Simulation summary

| crystal | space group | theory | result |
|---|---|---|---|
| Ba6Au5Ge | Cmmm | r2SCAN meta-GGA | product of resistivity and electron mean free path along the least favourable axis 34.2 ×10⁻¹⁶ Ω m² |
| calcium manganese boride Ca2MnB10 | No. 55 | r2SCAN meta-GGA | unsigned quadrupole coupling constant (QCC) of Mn 63.5 MHz; highest Mn NQR frequency 18.7 MHz |
| Fr2Rh3S4 | Fmmm | HSE06 hybrid DFT | calculated electronic band gap 1.27 eV |
| Ag2Sn intermetallic | No. 139 | r2SCAN meta-GGA | E_form 0.08 eV per atom |